Simulation summary

We ran r2SCAN+U on a CuNiAsO$_{4}$(101) slab in Cmcm, no. 63 (on: cation) and found that its adsorption energy of CO on a metal or metalloid ion is -1.09 eV, its adsorption energy of H2O on a metal or metalloid ion is -0.80 eV and its adsorption energy of CO on a metal or metalloid ion less that of H2O is -0.29 eV.
When CaMnSiO$_{5}$ in C2/c, no. 15 is calculated with PBE0, the volume is 10.8 Å³ per atom.